Calculated properties

With HISS, we obtain for V_O near the HfO2/Ge(001) interface (0.2 Å into the amorphous HfO2 from interface 2, the lower (001) face of Ge against HfO2, at a site bonded to 2 Ge + 1 Hf, Fermi level at the VBM of Ge, against O2 molecules) (remark: one site in one model; includes a wider rearrangement of the stack; the carrier is trapped on other atoms nearby; not checked against measurements) a formation energy (charge +1) of 3.68 eV. Calculations on atomic Cl adsorbed on Si-terminated IrSi(011) (axes b < a < c) precovered with 8.9 Cl per nm² (1.57 nm² cell) with rev-vdW-DF2 yield a net Bader charge on the adsorbate of -0.69 e, a work function change on adsorption of 0.00 eV and a highest harmonic wavenumber of the adsorbate of 336 cm-1. Calculations on the gas-phase dissociation MgCp(tBu) → Mg(tBu) + Cp with ωB97M-V//ωB97X-D3(BJ) (remark: not checked against measurements) yield a bond dissociation energy at 0 K of 3.58 eV. With r2SCAN+rVV10, we obtain for a C atom (in C11H10Co2O5; bonded to O and 2 Co) of the adsorbed product of the step CCTBA → CO* + C11H10Co2O5* (CCTBA dissociates at its Co-C bond) on bare TiN (100) substrate (areal coverage of 0.86 per square nanometer) (remark: the product may have lower forms) a bond length C-O of 1.21 Å, a shortest bond length C-Co of 1.83 Å, a longest bond length C-Co of 1.89 Å and a height above the adsorbate-free surface's top heavy atom of 2.6 Å. With r2SCAN+rVV10//rev-vdW-DF2, we obtain for Al(CH3)2Br adsorbed on the ZrAl3(110) surface, D0₂₃ structure, Al-terminated (remark: the same calculation in rev-vdW-DF2 missed its lab check; some starts fell apart, so it may be short-lived) an adsorption energy (negative if bound) of -1.67 eV and a formation energy (against Al(s), HBr(g), CH4(g) and H2(g)) of -1.45 eV. Calculations on surface decomposition of NH2* to NH* + H* on the Al termination of Ni2Al3(10-11) with r2SCAN+rVV10//rev-vdW-DF2 (remark: not checked against measurements) yield a reaction energy (each species adsorbed separately) of -0.08 eV. With r²SCAN, we obtain for a F interstitial neighboring S at the O position (F_i–S_O) in low quartz (silica) (lowest-energy configuration for each charge state) (remark: not checked against measurements) a relaxation volume (charge +1, Fermi level at the valence band top) of 25.3 Å³, a relaxation volume (charge +1, Fermi level at the conduction band bottom) of 40.2 Å³, a slope of the formation energy with tensile biaxial strain in the (001) plane (charge +1, Fermi level at the valence band top) of -97 meV/%, a slope of the formation energy with tensile strain under uniaxial stress along [100] (charge +1, Fermi level at the valence band top, minimum over orientations) of -53 meV/% and a slope of the formation energy with tensile strain under uniaxial stress along [100] (charge +1, Fermi level at the valence band top, maximum over orientations) of -18 meV/%. With PBEsol on HSE06 geometries, we obtain for Os at the Ga position (OsGa) in beta-gallium oxide (charge +2, spin 3/2, on the Ga site with 6 O at a mean 2.00 Å, about Cs symmetry, nucleus: Ga with 4 O at 1.81 to 1.93 Å, 3.47 Å from the atom with the most spin, mean of 2 alike) (remark: the isotropic part lacks core polarization) an isotropic ⁶⁹Ga hyperfine coupling a of 10.9 MHz and an axial ⁶⁹Ga hyperfine coupling b (A∥ = a + 2b) of 1.07 MHz. Calculations on a H interstitial neighboring a W-site vacancy (H_i–V_W) in 2H-tungsten disulfide (#194) (2H polytype, at the measured lattice, charge -1, Cs symmetry, local vibrational mode: the 2nd highest of 3, a bend or wag of H across its bond to S) with RPBE (remark: the ground state's spin is unsure) yield a harmonic wavenumber of 684 cm-1. Calculations on a Zn atom (bonded to 5 O at 1.98 to 2.16 Å) in a-In–Ga–Zn–O with cation ratio In:Ga:Zn = 1:1:4 (melt-quench model no. 5, without defects) with HSE06 on r2SCAN geometries (remark: such values missed their lab check; a learned potential made the glass) yield a quadrupole coupling C_Q of ⁶⁷Zn of -12.3 MHz. With r²SCAN, we obtain for zinc blende AlN with Sr on 12.5% of the cation sites and Sn on 12.5% of the cation sites (stress-free, one quasi-random Al36Sr6Sn6N48 cell) (remark: not checked against measurements) an energy relative to the wurtzite phase of 41.8 meV per formula unit. With HISS, we obtain for a H interstitial (H_i) in cubic zinc sulfide (N↑ − N↓ equivalent to 1 μB at q = 0 and 0 μB at q = -1) (remark: one charge is never the lowest (negative U); such values missed their lab check) an emission width at 0 K (electron capture at charge 0) of 0.27 eV and an emission width at 0 K (hole capture at charge -1) of 0.28 eV. With PBEsol ΔSCF on r2SCAN+rVV10 geometries, we obtain for an F atom (bonded to Ta; F-Ta 1.84 Å) of intact adsorbed TaF5 on hydrogen-terminated silicon (111) with one hydrogen atom on each outermost silicon atom (areal coverage of 0.87 per square nanometer) (remark: not checked against measurements) a core-level F 1s binding-energy shift (relative to F bonded to Ta in gaseous TaF5, a mean over 5 such atoms) of -1.59 eV. With HISS, we obtain for a H interstitial neighboring a Hf-site vacancy (H_i–V_Hf) in monoclinic hafnium oxide (N↑ − N↓ equivalent to 1 μB at q = 0 and 0 μB at q = -1) (remark: such values missed their lab check) a relaxation energy (charge 0, from the geometry of charge -1) of 1.66 eV, a Huang Rhys factor (charge 0, from the geometry of charge -1) of 47, an effective phonon energy (charge 0, along the 0/-1 configuration coordinate) of 32 meV, a relaxation energy (charge -1, from the geometry of charge 0) of 1.71 eV, a Huang Rhys factor (charge -1, from the geometry of charge 0) of 48 and an effective phonon energy (charge -1, along the 0/-1 configuration coordinate) of 32 meV. With r2SCAN+rVV10, we obtain for the ligand transfer F* + MoO2Cl2 → Cl* + MoO2FCl, which hands Cl to a top La atom (originally bonded to 9 F) on LaF3(0001) (1.33 nm² cell) (remark: not checked against measurements) an adsorption energy before reaction (negative if bound) of -1.39 eV. Calculations on a single Zn atom adsorbed at a close-packed step of V(110) with transition-state theory on PBEsol (remark: the same calculation in r2SCAN+rVV10 missed its lab check on barriers; only a scale, as the barrier is under 3 kT) yield a rate per path of hopping on the terrace (100 °C) of 7.2e+10 s⁻¹, a rate per path of hopping on the terrace (250 °C) of 1.7e+11 s⁻¹ and a rate per path of hopping on the terrace (400 °C) of 2.7e+11 s⁻¹. Calculations on the dissociation of adsorbed Ir(CH2CHCH2)(CO)3 into adsorbed Ir(CH2CHCH)(CO)3 and H on CO-precovered Ir(211) (7.7 CO per nm²) (cell cross-section 1.82 nm^2) with harmonic transition-state theory on rev-vdW-DF2 (remark: this method missed its lab check on clean surfaces' barriers; only an estimate, as no saddle converged; may be too fast, as any rise to the separated fragments isn't counted) yield a log10 of the reaction probability per collision from the gas (300 °C, if the layer doesn't block it) of 0.0. Calculations on the reaction Se-Se + HCl → Se-Cl + H-Se of one molecule with one Se-Se bond in glassy GeSe2 (at one 2.4 Å bond picked for a low transition state, with the attacked Se bonded to 1 Ge and 1 Se, and the leaving Se to 1 Ge and 1 Se at an angle of 94° to the bond, with the molecule beside it, before it reacts) with r2SCAN+rVV10 (remark: a learned potential made the glass) yield a Bader charge of the attacked Se of -0.18 e, a Bader charge of the leaving Se of -0.26 e, a Bader charge of the molecule's Cl of -0.42 e and a Bader charge of the transferred H of 0.32 e. Calculations on gaseous BH(OH2) (name: aquahydridoboron) with binary-encounter-Bethe (BEB) theory on G0W0 levels//ωB97X-D3(BJ) (remark: not checked against measurements; a structure keeps a stray imaginary mode) yield an electron energy at the peak of the ionization cross section of 62 eV. Calculations on Mn substitution at Mo paired with a neighbouring H adatom, free-standing 2D 2H-MoSe2 with r2SCAN+rVV10 (remark: the same atoms are lower as another defect; a lower bound, as the guest's own compounds aren't counted; not checked against measurements) yield a formation energy when neutral (Mo-rich, with Mn from α-Mn and H from H2 gas) of 2.14 eV and a formation energy when neutral (Se-rich, with Mn from α-Mn and H from H2 gas) of 0.09 eV. Calculations on the gas-phase insertion MoH2(EtCp)2 + SiF2 → MoH(SiHF2)(EtCp)2 with ωB97X-D3(BJ) yield a transition-state entropy at 298 K and 1 bar (relative to the separated reactants, singlet path) of -172.4 J/(mol K) and a zero-point contribution to the transition-state enthalpy (relative to the separated reactants, singlet path) of 0.8 kJ/mol. Calculations on a knocked-on phosphorus atom in cubic gallium phosphide (GaP) (#216) (PKA coordinated by 4 Ga, 144-atom supercell, 0 K, recoil about 3° off [110] and 33° from the direction to a bonded neighbor, impact parameter 0.2 Å with the P atom 3.9 Å ahead, single trajectory, PKA energy 15.7 eV) with PBEsol on r2SCAN geometries (remark: not checked against measurements) yield a potential energy over the perfect crystal's (at the trajectory's highest frame) of 11.60 eV. Calculations on erbium-doped Hf0.5Zr0.5O2 in the polar Pca2_1 phase, Er on 6.25% of cation sites with compensating V_O on 1.56% of O sites (on a (001) polar-phase template at 0% epitaxial strain, in its own energetically favored orientation, one Hf15Zr15Er2O63 quasirandom configuration) with r2SCAN+rVV10 yield a mean Bader charge of Er of 2.20 e, a mean Bader charge of Hf of 2.73 e, a mean Bader charge of Zr of 2.69 e and a mean Bader charge of O of -1.36 e. Calculations on a P-site vacancy neighboring Si at the In position (VP–SiIn) in indium phosphide (InP) (charge 0, atom: P with 1 Si at 2.34 Å and 3 In at 2.57 to 2.59 Å, 2.3 Å from the defect) with HSE06 ΔSCF on r2SCAN geometries (remark: such values missed their lab check, which had only other elements; one k-point can split like atoms by about 0.3 eV) yield a core-level P 2p binding-energy shift (relative to the perfect crystal) of 0.16 eV. Calculations on the gas-phase dissociation Y(OH)(OEt)2⁻ → Y(OEt)2⁻ + OH with ωB97M-V//ωB97X-D3(BJ) (remark: not checked against measurements) yield a dissociation energy at 0 K of 4.83 eV. Calculations on N at the O position neighboring Ga at the Zn position (NO–GaZn) in zinc oxide (ZnO) (charge 0, Cs symmetry, local vibrational mode: the highest of 4, mainly a stretch of Ga-N) with r²SCAN (remark: its lab check passed, but had no case like this) yield an isotope shift of the harmonic wavenumber (¹⁵N in place of ¹⁴N at the defect's N) of -21.6 cm-1. With transition-state theory with Eckart tunneling on ωB97M-V//ωB97X-D3(BJ), we obtain for the gas-phase reaction MoO2(acac)2 + C6H5OH → MoO(OC6H5)(acac)2(OH) (second reactant: a molecular model of a phenolic hydroxyl; surface modeled: an oxidised carbon mask, or a resist; acac: acetylacetonate) (remark: not checked against measurements) a log10 of the rate constant in cm³ molecule⁻¹ s⁻¹ (100 °C, high-pressure limit) of -28.9, a log10 of the rate constant in cm³ molecule⁻¹ s⁻¹ (200 °C, high-pressure limit) of -26.5, a log10 of the rate constant in cm³ molecule⁻¹ s⁻¹ (300 °C, high-pressure limit) of -24.8 and a log10 of the rate constant in cm³ molecule⁻¹ s⁻¹ (400 °C, high-pressure limit) of -23.6. Calculations on a Rh interstitial (Rh_i) in 4H-silicon carbide (4H polytype, charge 0, spin 1/2, about C1 symmetry, nucleus: C with 4 Si at 1.81 to 2.03 Å and 1 Rh at 2.18 Å, 3.34 Å from the atom with the most spin) with PBEsol on HSE06 geometries yield an isotropic ¹³C hyperfine coupling a of 1.43 MHz, an axial ¹³C hyperfine coupling b (A∥ = a + 2b) of 4.11 MHz and a net spin on the atom (in its Voronoi cell) of 0.042 electrons. With r²SCAN, we obtain for an O atom (bonded to 2 Ga and 1 Zn; 3.76 Å from the defect) at interstitial H (charge -1; as H on metal; nearest metals Ga at 1.7 Å, Ga at 1.8 Å, Zn at 2.7 Å, Zn at 3.0 Å and Ga at 3.1 Å) in a-GaZnO (Ga:Zn = 2:1) (remark: not checked against measurements; a learned potential made the glass; usually not the lowest form at this charge; without the cell's charged background, about 0.2 eV higher per unit of positive charge; with the core hole its sign may differ) an initial-state O 1s binding-energy shift (relative to its element's mean in the defect-free film) of -0.02 eV and an initial-state O 1s binding-energy shift (relative to the same atom without the defect) of -0.04 eV. Calculations on the gas-phase dissociative electron attachment e⁻ + Co(vtms)(CO)2(NO) → Co(CO)2(NO)⁻ + SiMe3(vinyl) (vtms: vinyltrimethylsilane) with ωB97M-V//ωB97X-D3(BJ) (remark: not checked against measurements; spin-contaminated) yield a thermochemical threshold energy at 0 K of -0.51 eV. Calculations on tetragonal (P42/nmc) HfO2 with Y on 6.25% of the cation sites and V on 6.25% of the cation sites (stress-free, one quasi-random Hf28Y2V2O64 cell) with r2SCAN+rVV10 (remark: this method missed its lab check; the tetragonal cell is distorted, and is tetragonal only on average; linear only in small fields) yield a mean static permittivity (at fixed strain) of 39.6, a lowest principal static permittivity (at fixed strain) of 21.1, a middle principal static permittivity (at fixed strain) of 42.6 and a highest principal static permittivity (at fixed strain) of 55.1. With HSE, we obtain for F at the O position (FO) in ordered Hf0.5Zr0.5O2 (#7) (O site, 1 Hf + 2 Zr neighbours at a mean 2.11 Å, net moment 0 μB at charge +1 and 1 μB at charge 0, metastable form at charge +1) (remark: such values missed their lab check) a relaxation energy (charge +1, from the geometry of charge 0) of 1.02 eV, a Huang Rhys factor (charge +1, from the geometry of charge 0) of 22, an effective phonon energy (charge +1, along the +1/0 configuration coordinate) of 40 meV and an effective phonon energy (charge 0, along the +1/0 configuration coordinate) of 36 meV.